DFT results

Pd2 Zn3 in P3̄m1 | PET-OMat-S (machine-learned potential) | incompressibility: 102 GPa
Al3 La1 Pt4 in R3̄m, +2.25% biaxial strain parallel to (112̄0) | hybrid DFT (HSE06) (remark: without LO-TO splitting) | highest Γ-point phonon frequency: 340 cm-1
As1 Co1 Pd1 in F4̄3m, cell parameters taken from RuPdAs | SOGGA | calculated band gap: 0.00 eV
Mn1 Te4 Zn3 in P4̄2m | PBEsol+SOC | magnetic moment: 0.00 μ_B/atom
HfAuIn in F-43m | DFT-LDA | calculated band gap: 0.42 eV
B2 Co1 Ni1 in Amm2 | optB88-vdW | average DOS within approximately ±0.2 eV of the Fermi level: 0.527 states/eV per atom | mean Fermi velocity ⟨vF⟩: 3.228 10⁵ m/s
Ag1 Pt2 Zn1 in I4̄m2, cell parameters taken from RhPt₂Zn | MS2 | average DOS within approximately ±0.2 eV of the Fermi level: 0.554 states/eV per atom | mean Fermi velocity ⟨vF⟩: 4.608 10⁵ m/s
BaSnS3 in C2/m | DFT (r2SCAN) | Sn-site bond length averaged over the 6 nearest neighbours: 2.571 Å